DFT results

YIrZn (P-62m), (20-21) surface
functional: r²SCAN
surface energy: 1.39 J/m^2

Zr$_3$MgN(010) surface (Cmcm)
functional: r²SCAN
surface energy: 1.26 J/m^2

C15 Pt$_2$Er(110) surface
functional: r²SCAN
surface energy: 1.54 J/m^2

Sn$_3$Zn$_3$Hg$_4$Tl$_2$O$_{16}$(001) surface (P2)
functional: r²SCAN
remark: may be polar
surface energy: 0.97 J/m^2

nickelphosphide (trinickel phosphide), (101)-oriented surface, spin-unpolarized
functional: r²SCAN
surface energy: 1.89 J/m^2

zirconium monotelluride(112) surface (I4$_1$md)
functional: r²SCAN
surface energy: 1.09 J/m^2

V$_5$B$_6$(111) surface (Pmma)
functional: r²SCAN
surface energy: 3.32 J/m^2

Ga$_3$Hf$_4$Lu$_2$N$_3$(010) surface (Cmcm)
functional: r²SCAN
surface energy: 1.61 J/m^2

In$_2$ZnMgN$_2$S$_2$(010) surface (Pca2$_1$)
functional: r²SCAN
surface energy: 0.53 J/m^2

Ir$_6$TaEr(211) surface (P4/mmm)
functional: r²SCAN
surface energy: 2.62 J/m^2

Cr$_7$Zn$_2$SbSe$_2$S$_6$(10$\bar{1}$1) surface (P$\bar{3}$1m)
functional: r²SCAN
surface energy: 0.57 J/m^2

Nb$_2$YK$_2$CsO$_8$(0001) surface (P$\bar{3}$)
functional: r²SCAN
remark: may be polar
surface energy: 0.76 J/m^2

ZrHf$_7$O$_{16}$(103) surface (I$\bar{4}$m2)
functional: r²SCAN
surface energy: 1.59 J/m^2

Ga$_6$Mo$_3$Nb$_5$Lu$_4$C$_6$(110) surface (Cm)
functional: PBEsol
surface energy: 2.14 J/m^2

Ga$_2$ZnGeP$_4$(104) surface (I$\bar{4}$2m)
functional: r²SCAN
surface energy: 0.94 J/m^2

Zr3P (Cmcm), (023) surface
functional: r²SCAN
surface energy: 1.83 J/m^2